{"compound": "KNa2DyCl6", "space_group": "R3", "method": "r2SCAN+rVV10", "ab-plane hole mass [m0]": 18, "hole effective mass along [001] [m0]": 26}
{"compound": "Ti3ZnC", "space_group": "Pm-3m", "method": "r2SCAN", "abs. cross section per particle volume (small sphere in water, 400–700 nm) [μm²/μm³]": 13, "abs. cross section per particle volume (small sphere in water, 700–1350 nm) [μm²/μm³]": 3.5}
{"compound": "Ca2 Cu1 Hf1 Se5", "space_group": "Cmc2₁", "method": "r2SCAN", "density of electronic states at εF [per eV per atom]": 0.34}
{"compound": "Ba1 Bi1 Cu1 La1 O5", "space_group": "P4mm", "method": "r2SCAN", "formation energy relative to the convex hull [meV/atom]": 82, "crystal binding energy relative to isolated atoms [eV/atom]": 5.10, "mass density [g/cm³]": 7.17, "formation energy E_f calculated with spin–orbit coupling (SOC) [eV/atom]": -2.118}
{"compound": "Cl8 Li2 Os1 Sr1", "space_group": "P1̄", "method": "r2SCAN+rVV10", "electron density-of-states effective mass [m0]": 15, "effective conduction band density of states (300 K) [cm^-3]": 1.4e+21, "gap to the next-higher conduction band in the same spin channel [eV]": 0.06, "mh [m0]": 18, "effective hole mass for density of states calculations [m0]": 11, "effective density of states at the valence band edge at 300 K [cm^-3]": 9.2e+20}
{"compound": "LaHfNbN3", "space_group": "P21/m", "method": "r2SCAN", "partial DOS of La 5d states at EF per eV and La atom": 0.19, "partial DOS of La 4f states at EF per eV and La atom": 0.083, "partial DOS of Hf 5d states at EF per eV and Hf atom": 0.29, "partial DOS of Nb 4d states at EF per eV and Nb atom": 0.89, "partial DOS of N 2p states at EF per eV and N atom": 0.11}
{"compound": "La3SnO", "space_group": "C2/m", "method": "r2SCAN+rVV10", "partial DOS of La 5d states at EF per eV and La atom": 0.74, "partial DOS of La 4f states at EF per eV and La atom": 0.090, "partial DOS of Sn 5s states at EF per eV and Sn atom": 0.006, "partial DOS of Sn 5p states at EF per eV and Sn atom": 0.19, "partial DOS of O 2p states at EF per eV and O atom": 0.036}
{"compound": "HgZn3Se4", "space_group": "Pmn21", "method": "r2SCAN+rVV10", "bulk elastic modulus [GPa]": 64}
{"compound": "CsWO2F3", "space_group": "Imma", "method": "r2SCAN shifted to the HSE06 gap", "n (E ∥ a, λ = 589 nm)": 1.77, "RI at 589 nm (along b)": 1.57, "refractive index along the c axis at 589 nm": 1.66}
{"compound": "In2 Pt4 Y3", "space_group": "C2/m", "method": "r2SCAN", "imaginary part of the dielectric constant due to interband transitions at 0.5 eV": 65, "imaginary part of the dielectric constant due to interband transitions at 0.75 eV": 55, "imaginary part of the dielectric constant due to interband transitions at 1 eV": 44, "imaginary part of the dielectric constant due to interband transitions at 1.25 eV": 24, "imaginary part of the dielectric constant due to interband transitions at 1.5 eV": 17, "imaginary part of the dielectric constant due to interband transitions at 2 eV": 11}
{"compound": "Co1 Cr1 O6 Te1", "space_group": "P3̄1c", "method": "r2SCAN+U", "formation energy per atom [eV/atom]": -1.48}
{"compound": "Fe1 Mn1 Pd3", "space_group": "C2/m", "method": "r2SCAN", "ρλ along the worst axis [×10⁻¹⁶ Ω m²]": 30.7}
{"compound": "Au1 Cu4 U1", "space_group": "F4̄3m", "method": "r2SCAN", "per-atom electron population of the occupied Au(5d) states": 9.5, "occupied Au 5d band center relative to the Fermi level [eV]": -4.96}
{"compound": "Ta1 Zr3", "space_group": "Cmcm", "method": "r2SCAN", "calculated band gap Eg [eV]": 0.00}
{"compound": "Np1 O6 Rb2 Sr2", "space_group": "C2/m", "method": "r2SCAN+U", "average volume per atom [Å³/atom]": 20.0}
{"compound": "S1 Sn2 Ti6", "space_group": "P6̄2m", "method": "r2SCAN", "plasma frequency [eV]": 2.43, "rms Fermi velocity ⟨v_F²⟩^(1/2) [×10⁵ m/s]": 2.25, "electrical resistivity times electron MFP [×10⁻¹⁶ Ω m²]": 20.2, "lowest free-carrier plasma energy [eV]": 1.63, "maximum plasma frequency [eV]": 3.53, "electrical resistivity times electron mean free path (ρ·λ) for transport along the best axis [×10⁻¹⁶ Ω m²]": 10.1}